Computed values

Na₄CoGa₃O₈ [R3̄m] | r2SCAN+rVV10 | shear modulus 105 GPa | tensile modulus 259 GPa
Li₂PdH₃ [Immm] | DFT-r2SCAN | shear modulus 31 GPa | tensile modulus 79 GPa
HfTa₉Nb₂C₆ [P31m] | DFT-r2SCAN | shear modulus 142 GPa | tensile modulus 359 GPa
Zr2S3 [R-3] | r2SCAN+rVV10 | shear modulus 51 GPa | tensile modulus 127 GPa